Computed values

C6H4Br2S in P21/c, 0.5 GPa
functional: SG4
hole mass (harmonic mean over directions): 2.299 m_e

LuScH4F2 in I4/mmm, on the lattice of LuAlH4F2
functional: DFT (PBEsol)
hole mass (harmonic mean over directions): 0.510 m_e

CCl3F in Pnma
functional: PBEsol+D3(BJ)
remark: doubtful
hole mass (harmonic mean over directions): 3.572 m_e

Al4B3P3As4 in R3m, +1.5% uniaxial strain along [0001], other dimensions held
functional: DFT (r2SCAN)
hole mass (harmonic mean over directions): 0.294 m_e
energy relative to the unstrained cell: 3.005 meV/atom
uniaxial stress, positive in tension: 3.552 GPa

SrRhO6I in P312
functional: DFT (r2SCAN)
hole mass (harmonic mean over directions): 3.641 m_e

P4S9 in P21/c, [100] axis strained by +2%, remaining dimensions unchanged
functional: r2SCAN+D4
remark: doubtful
hole mass (harmonic mean over directions): 3.125 m_e

1T-HfSe2 in P-3m1, [1-100] axis strained by +4.5%, remaining dimensions unchanged
functional: HLE17
hole mass (harmonic mean over directions): 0.322 m_e

Ga2Al3AsSb4 in Cm, +1% uniaxial strain along [010]
functional: mBJ
hole mass (harmonic mean over directions): 0.214 m_e

BaSr3O4 in Pm-3m
functional: DFT (PBEsol)
hole mass (harmonic mean over directions): 0.842 m_e

Na2SrSe2 in P-3m1
functional: WC
hole mass (harmonic mean over directions): 1.315 m_e

C38H22 in P21/c, 1 GPa
functional: r2SCAN+D3(BJ)
remark: doubtful: two programs disagree under rVV10
hole mass (harmonic mean over directions): 2.624 m_e

C5FeS5 in C2/c
functional: MGGAC
hole mass (harmonic mean over directions): 2.110 m_e

As3SeS2Cl3 in P1, P1 configuration, 53% heteroatomic pairs
functional: HISS
hole mass (harmonic mean over directions): 1.135 m_e

Na2ScBiSe2S2 in P2/m, under biaxial strain of +0.5% in the (001) plane
functional: v2-sregTM
hole mass (harmonic mean over directions): 0.439 m_e
median energy of the optical transitions: 4.370 eV

C14H24Sn2 in C2/m
functional: rVV10
remark: doubtful
hole mass (harmonic mean over directions): 2.455 m_e

CdTiSeO6 in P-31c
functional: DFT (r2SCAN)
hole mass (harmonic mean over directions): 1.544 m_e

NaIn3P2Te2 in P-4m2
functional: DFT (r2SCAN)
hole mass (harmonic mean over directions): 0.851 m_e

C7H6ClN3O4S2 in P1, +0.5% biaxial strain in the (001) plane
functional: r2SCAN+D3(BJ)
remark: doubtful
hole mass (harmonic mean over directions): 5.707 m_e

RbMg4Sb3 in P4/mmm, [001] axis strained by +1%, remaining dimensions unchanged
functional: mTASK
hole mass (harmonic mean over directions): 0.595 m_e

CBrAs in R3m
functional: r2SCAN+D3(BJ)
hole mass (harmonic mean over directions): 1.071 m_e

CdSnCl6 in R-3
functional: optB88-vdW
hole mass (harmonic mean over directions): 1.134 m_e
shear modulus (Hill average): 14.95 GPa
Young's modulus (Hill average): 39.09 GPa
elastic constant C11: 52.33 GPa
elastic constant C12: 22.93 GPa

BaGa2Se4 in Cccm, under biaxial strain of +1.5% in the (010) plane
functional: DFT (PBEsol)
hole mass (harmonic mean over directions): 0.564 m_e
energy relative to the unstrained cell: 2.358 meV/atom
mean in-plane stress, positive in tension: 0.898 GPa

C9H5N in P-1, under biaxial strain of -0.75% in the (001) plane
functional: HLE16
remark: doubtful
hole mass (harmonic mean over directions): 7.898 m_e

In4AlP2As3 in R3m
functional: SCAN
hole mass (harmonic mean over directions): 0.103 m_e